Computed values

compound; symmetry; method; result
Ba2NO7Ti4; I4/mmm, no. 139; DFT-r2SCAN; cell volume per atom 12.7 Å³ per atom
Nb3Sc2Si4; P21/c, no. 14; DFT-r2SCAN; mean formation energy of a set of vacancies 2.81 eV
Bi4In7S18Tl; Pm, no. 6; HSE06+D3; cell volume per atom 22.6 Å³ per atom
Ba2Ca3N6Si2; P-1, no. 2; DFT-r2SCAN; formation energy per atom -1.22 eV per atom